Calculated properties

SevenNet-l3i5 (machine-learned potential) gives orthorhombic IrAg$_2$NiAl$_4$ (space group Pmm2) a cell volume per atom of 15.5 Å³ per atom.